Simulation summary

clean W(110), C atom (in C8H22MoN4; bonded to 3 H and N; one of 5 alike) of reacted Mo(NMe2)4 (split into C8H22MoN4 (on W) and 2 × H (on W)), at a coverage of 0.88/nm² by RPBE ΔSCF on r2SCAN+rVV10 geometries (remark: its lab check passed, but had no case like this; other products may be lower) -> C 1s binding energy (referenced to the Fermi level, calibrated to one measured line) 285.15 eV
Si dangling bond back-bonded to two Si and one O near the interface of the Hf₀.₅Zr₀.₅O₂/SiO₂/Si(001) stack, d = 0.6 Å into Si, interface 1: upper Si(001)/SiO₂ by hybrid DFT (HSE06) (remark: one site in one model; this method failed its lab check) -> effective correlation energy U_eff at charge state 0 0.94 eV
non-crystalline In–Ga–Zn oxide with [In]:[Ga]:[Zn] = 3:1:1, O atom (bonded to 2 In and 1 Ga; 2.62 Å from the defect) at interstitial H (charge -1; as H on metal; nearest metals In at 1.8 Å, In at 2.2 Å, Ga at 2.6 Å, In at 2.8 Å and In at 3.4 Å) by HSE06 on r2SCAN geometries (remark: such values missed their lab check; a learned potential made the glass; usually not the lowest form at this charge; includes a lasting rearrangement of the glass) -> electric quadrupole coupling constant C_Q of the O-17 nucleus 5.76 MHz
the transition state of the gas-phase oxidative addition Rh(hfac)(CO) + NH3 → RhH(hfac)(NH2)(CO), singlet path; hfac: hexafluoroacetylacetonate by ωB97X-D3(BJ) -> N-H distance (breaking bond) 1.67 Å, order of the breaking nitrogen-hydrogen bond from Mayer analysis 0.34, Rh-N distance (forming bond) 1.99 Å, MBO of the forming Rh–N bond 0.82, Rh-H distance (forming bond) 1.54 Å, MBO of the forming Rh–H bond 0.72
amorphous InZnO_x (In/Zn = 1/5), Zn atom (bonded to 4 O; 3.63 Å from the defect) at interstitial H (charge -1; as a hydroxyl; nearest metals Zn at 2.3 Å, Zn at 2.3 Å, Zn at 2.6 Å, Zn at 2.7 Å and Zn at 2.9 Å) by DFT (r2SCAN) (remark: not checked against measurements; a learned potential made the glass; it may ionize in a larger cell; metals trap two of the electrons, and in HSE06 such forms are almost never as stable as charge +1; without the cell's charged background, about 0.2 eV higher per unit of positive charge; with the core hole its sign may differ) -> initial-state Zn 1s core-level shift (CLS) from the mean Zn binding energy in the defect-free film -0.17 eV, change in the atom's initial-state Zn 1s binding energy on introducing the defect -0.02 eV
SrRh₂P₂ (space group #139), geometry optimized at the r²SCAN level by DFT (PBEsol) -> ⟨v_F⟩ 5.19 ×10⁵ m/s
α-phase Al₂O₃(0001) surface after hydroxylation, with an areal density of bridging OH of 15.3 nm⁻², reaction O-H* + (O)2MoCl3* → (O)3MoCl2* + HCl (later ligand exchange; following O-H* + MoCl5 → O-MoCl4* + HCl and then O-H* + O-MoCl4* → (O)2MoCl3* + HCl; the grafted Mo is bonded to two O and one OH of the surface), 1.37 nm² simulation cell by transition-state theory on RPBE//r2SCAN+rVV10 (remark: r2SCAN+rVV10 missed its lab check on barriers; a higher saddle may lie on the way; the products lie above the transition state) -> log k (base 10, s⁻¹) relative to an intermediate as the starting state, T = 100 °C 6.0, log k (base 10, s⁻¹) relative to an intermediate as the starting state, T = 200 °C 7.6, log k (base 10, s⁻¹) relative to an intermediate as the starting state, T = 300 °C 8.6, log k (base 10, s⁻¹) relative to an intermediate as the starting state, T = 400 °C 9.4
Bi-doped SiGe (F-43m, 7.3×10²⁰ cm⁻³, 3.12% of Ge sites substituted), ordered alloy, periodic dopants in charge state q = 0, undoped lattice parameters from r2SCAN, w/o SOC by LAK on r2SCAN geometries (remark: not checked against measurements; the mass is rough, as the band is strongly mixed) -> carrier group velocity at the Fermi surface divided by that of the pristine host band, corrected for the array's zone folding 1.01
dissociation of adsorbed CH₃C(CH)CHC(CH₂)CH₃ into adsorbed CH₃C(C)CHC(CH₂)CH₃ and H on Ru(0001) by harmonic transition-state theory on r2SCAN+rVV10//rev-vdW-DF2 (remark: the same calculation in rev-vdW-DF2 missed its lab check on barriers) -> log10 of the forward rate coefficient in s⁻¹ at 200 °C 12.1, log10 of the forward rate coefficient in s⁻¹ at 300 °C 12.4, log10 of the forward rate coefficient in s⁻¹ at 400 °C 12.5, base-10 logarithm of the per-site reverse rate constant in s⁻¹ at 300 °C and unit coverages 7.5
BAs (space group F-43m), Frank partial of interstitial type, Burgers vector 1/3⟨111⟩, line along ⟨110⟩, fault plane (111), core structure: 5/7 ring, with every atom fourfold, dipole array with cores 17 Å apart by DFT (r2SCAN) (remark: not checked against measurements; the cell has little or no gap, so it may not be converged) -> minimum B-As bond length at the B core 1.96 Å, longest B–As bond length in the B dislocation core 2.30 Å, smallest B-B bond distance at the B core 1.88 Å, d_max(B–B) at the B core 1.89 Å
4H-silicon carbide, point defect Moᵢ, net spin moment: 1 μB for charge +1, 0 μB for charge 0 by DD-r2SCAN (remark: such barriers missed their lab check, and real ones can be far lower) -> classical barrier for electron capture at charge state +1 (configuration-coordinate diagram) 1.19 eV, Marcus barrier height for electron trapping at the defect with charge +1 0.65 eV, non-radiative hole-capture barrier by Marcus theory, starting from charge state 0 1.79 eV
α-aluminum trifluoride (space group #167), point defect Moᵢ by DD-RSH-CAM (remark: a lower state may be missing; the carriers may be the host's own; a charge may not be stable; this method missed its lab check) -> highest stable charge q 5 e
SiCl₄ + BH₃ → SiHCl₃ + BH₂Cl (gas-phase ligand exchange) by r2SCAN-D4//ωB97X-D3(BJ) (remark: not checked against measurements) -> activation enthalpy ΔH‡ at 298 K for the singlet pathway from isolated reactants 43.3 kJ mol⁻¹
W_Hf at the 180° domain wall on (010) in polar orthorhombic Hf₀.₅Zr₀.₅O₂ (space group Pca2_1), Pbca-type DW (tetragonal-mode reversal, no polar-layer shift), alternating (001) cation planes, charge state +2, defect site (0, 0, 0) of the nonpolar parent, 53 Å² of DW per defect by HSE06 on r2SCAN+rVV10 geometries (remark: not checked against measurements; uncorrected for its images' field, which can attract the wall) -> defect binding energy at the domain wall, where positive values favour binding -0.010 eV, absolute domain-to-domain energy difference of the defect 0.000 eV
InGaZnO₄ (amorphous, low density, 5.53 g/cm³), O atom (bonded to 1 In and 2 Ga; 2.70 Å from the defect) at interstitial H (charge -1; as a hydroxyl; nearest metals Ga at 2.4 Å, In at 2.6 Å, In at 2.8 Å, Ga at 2.8 Å and In at 2.8 Å) by HSE06 on r2SCAN geometries (remark: such values missed their lab check; a learned potential made the glass; the structure isn't a minimum in HSE06; metals trap two of the electrons, and in HSE06 such forms are almost never as stable as charge +1; includes a lasting rearrangement of the glass) -> electric quadrupole coupling constant C_Q of the O-17 nucleus 5.94 MHz
amorphous WO3 with 4.1 OH per nm² (a model of tungsten's native oxide), HfCl4 adsorbed on a full inhibitor layer of acetic acid (bound by AcOH + OH* → C2H3O2* + H2O; 3.4 per nm²), 1.46 nm² cell, gas at 10 Pa by transition-state theory on optB88-vdW//r2SCAN+rVV10 (remark: not checked against measurements; one patch of a glass that a learned potential made; with estimated vibrations) -> base-10 logarithm of the equilibrium fractional coverage of the intact adsorbate at 250 °C, without reactions -1.0
hydroxylated m-HfO₂(1̄11) surface (OH coverage: 2.3 nm⁻² terminal, 2.3 nm⁻² bridging), band of the skeletal bend at Hf bonded to five O (mixed with the Hf-O stretch of O bonded to two Hf; skeletal bend at Hf bonded to seven O; the higher in wavenumber of 2 such; one mode per cell) at the reacting site after the step O-H* + Hf(OMe)4 → O-Hf(OMe)3* + MeOH, slab model with a cell area of 1.3 nm² by rev-vdW-DF2 (remark: not checked against measurements; the product may have lower forms) -> integrated IR absorption intensity per cell, polarised along the surface normal 39 km/mol
free-standing TiO₂(110) thin film (rutile, P42/mnm, 4 cation layers), uncapped, biaxial strain: -2% by r2SCAN+rVV10 (remark: this method missed its lab check) -> deviation of the cation interplanar spacing d_1,2 from its bulk value (planes indexed from the surface, averaged over the two film surfaces) 0.3 %, deviation of the cation interplanar spacing d_2,3 from its bulk value (planes indexed from the surface, averaged over the two film surfaces) 4.8 %
bare C54-TiSi2(001), reaction aniline → C6H6N* + H* (by C-H scission), 1.57 nm² cell by optB88-vdW//r2SCAN+rVV10 (remark: r2SCAN+rVV10 missed its lab check on barriers; includes a rearrangement of the surface; the slab has a lower form) -> reaction barrier from the adsorbed state 1.42 eV
atomic H adsorbed on Al-terminated RuAl(100) precovered with 7.4 Al per nm², periodic surface cell of 1.07 square nanometres by r2SCAN+rVV10//rev-vdW-DF2 (remark: the same calculation in rev-vdW-DF2 missed its lab check on clean surfaces) -> E_form (ref. H₂(g)) 0.01 eV, change in adsorption energy relative to the clean surface (positive = weaker binding) 0.11 eV
fluorinated (1̄11)-oriented slab of monoclinic ZrO₂ with 18.0 × 10¹⁴ fluorine atoms per cm², top Zr atom (originally bonded to already come out onto the surface, 6.4 Å from its site, and has 6 F) carrying 1 C2H5 (the surface has 1 F fewer), after surface restructuring, in a cell of 1.33 nm² by r2SCAN+rVV10 (remark: includes a rearrangement of the surface; the surface has many rebuilt forms, and lower ones may exist; the surface is metastable, as it has a lower form) -> Bader charge on Zr 2.61 e, total Bader charge of the ligands -0.32 e, Zr atom outward displacement -2.66 Å, shortest bond length between the Zr atom and the surface 2.05 Å, number of bonds anchoring the zirconium atom to the surface that remain 7
the aqueous half-reaction [NiF3(H2O)3] + e⁻ ⇌ [NiF3(H2O)3]⁻ by ωB97M-V/SMD//B3LYP-D4 with 12 explicit outer waters (remark: the method's mean absolute error on like measurements is 0.19 V) -> E° vs SHE 2.67 V
reactant complex of the gas-phase reaction HfCp2Cl2 + HOSiH2OSiH2OH → Hf(OSiH2OSiH2OH)Cp2Cl + HCl, singlet; path: proton relay through the neighboring OH; second reactant: a molecular model of a pair of neighbouring silanols; surface modeled: silica by ωB97M-V//ωB97X-D3(BJ) (remark: not checked against measurements) -> enthalpy relative to the separated reactants at 298 K -46.0 kJ mol⁻¹
[SiF₃(OH)₂]⁻ + HF = [SiF₄(OH)]⁻ + H₂O (aqueous) by DLPNO-CCSD(T)/CBS//B3LYP-D4 plus ωB97M-V/SMD solvation with no outer waters (remark: not checked against measurements, and ωB97M-V/SMD's mean absolute error on binding constants is 8.1 log units) -> decimal logarithm of the equilibrium constant K at 25 °C 7.0
glassy Nb₂O₅, reaction Nb-O + H2O → Nb-OH + H-O of one molecule with one Nb-O bond, one 1.91 Å bond taken as typical, in a 151° Nb–O–Nb linkage with 5 O on the attacked Nb and 2 Nb on the leaving-group O, once the product has formed by r2SCAN+rVV10 (remark: a learned potential made the glass; other bonds change too; the attacked bond doesn't fully break) -> Bader effective charge of the Nb being attacked 2.70 e, atoms-in-molecules (AIM) net charge of the leaving oxygen -1.30 e, Bader charge of the oxygen from the molecule -1.26 e, partial charge (Bader) on the transferred H 0.66 e
Cl⁺ fragment ion production via e⁻ + NCl₃ → NCl₂ + Cl⁺ + 2e⁻ in the gas phase by B2GP-PLYP-D3(BJ)//ωB97X-D3(BJ) (remark: not checked against measurements) -> thermodynamic threshold energy at 0 K 14.26 eV
cyclo[CCCHCHCHCH] adsorbed on Mo/N-terminated β-Mo2N(001) by RPBE//rev-vdW-DF2 (remark: the same calculation in rev-vdW-DF2 missed its lab check) -> ΔE_form (ref. CH₄(g) and H₂(g)) 7.15 eV
glassy AlN, reaction Al-N + NH3 → Al-NH2 + H-N of one molecule with one Al-N bond, for a single typical 1.9 Å bond, target Al 4-fold coordinated by N, leaving N 4-fold by Al at 112°, 116° and 121° to the bond by r2SCAN on r2SCAN+rVV10 geometries (remark: not checked against measurements; a learned potential made the glass; other bonds change too; the search is unsure in glasses with a metal) -> energy of the pre-reaction complex relative to the gas-phase molecule and the bare glass 4.35 eV
vapor-phase oxidative addition (OA) step Ru(CO)₃ + H₂ → RuH₂(CO)₃ by transition-state theory with Eckart tunneling on PW6B95-D3(BJ)//ωB97X-D3(BJ) (remark: the same calculation in ωB97M-V missed its lab check on rates; in ωB97M-V at 300 °C it's limited by collisions, so only an upper bound; overstated, as the saddle lies below the reactants; may be far slower at low pressure) -> base-10 logarithm of the limiting high-pressure rate constant k_∞ in cm³ molecule⁻¹ s⁻¹ at 100 °C -8.8, base-10 logarithm of the limiting high-pressure rate constant k_∞ in cm³ molecule⁻¹ s⁻¹ at 200 °C -8.8, base-10 logarithm of the limiting high-pressure rate constant k_∞ in cm³ molecule⁻¹ s⁻¹ at 300 °C -8.7, base-10 logarithm of the limiting high-pressure rate constant k_∞ in cm³ molecule⁻¹ s⁻¹ at 400 °C -8.7
gaseous NiH(acac), acac: acetylacetonate by PBE0-D3(BJ)//ωB97X-D3(BJ) (remark: the singlet is spin-contaminated, so the true gap may be twice this) -> singlet–triplet splitting E(S) − E(T) 30.5 kJ mol⁻¹
a 6-atom Ir cluster on Rh(111), lowest form found, unreacted with the surface by RPBE (remark: the same calculation in r2SCAN+rVV10 missed its lab check; a larger cell may hold a lower, longer shape) -> per-atom dissociation energy of the supported cluster into isolated adatoms 1.08 eV, dissociation energy for loss of one atom as an isolated adatom 1.79 eV, energy per atom relative to the bulk metal 1.01 eV, E_b = (E_slab + n E_atom − E_cluster/slab)/n 5.52 eV, energy required to break up into separate 4- and 2-atom clusters on the surface 2.38 eV, energy required to break up into separate 3- and 3-atom clusters on the surface 2.16 eV
silicon-I, nearest-neighbor Feᵢ–B(Si) pair, lowest formation energy configuration for each q by hybrid DFT (HSE06) -> relaxation volume ΔV_rel of the 0 charge state -12.1 Å³, biaxial strain coefficient of the formation energy, (001) plane, tensile strain positive, charge state q = 0 93 meV/%, strain derivative of the defect formation energy for uniaxial stress along [110] (tensile strain positive), charge state 0, minimum over defect orientations 37 meV/%, rate of change of the formation energy with uniaxial-stress tensile strain along [110], q = 0, highest value over orientations 50 meV/%